First-principles data

r2SCAN+rVV10 gives orthorhombic ZnGa₂GeN₄ [Pmn2₁] a bulk modulus B of 196 GPa.
r2SCAN predicts that cubic PtGa₂₆As₂₇ [F4̄3m] has a bulk modulus B of 72 GPa.
r2SCAN predicts that Ca2HoTaO6 [P21/c] has a bulk modulus B of 157 GPa.
r2SCAN gives monoclinic SrNb₂O₆ [P2₁/c] a bulk modulus B of 120 GPa.